DFT results

At the r2SCAN meta-GGA level, the (110) surface of CaMgLa2 (#99) (t_film = 7.8 Å) shows a mean NN distance of 3.386 Å, a height difference between the highest and lowest nuclei in the film of 5.441 Å and a shortest interatomic distance of 3.310 Å.

At the r2SCAN+D3(BJ) level, an isolated sheet of VSn2PtS8 (#8) (N = 2 layers) shows a mean NN distance of 2.431 Å, a distance between the outermost atomic planes of 8.956 Å and an average layer spacing d_avg of 5.791 Å.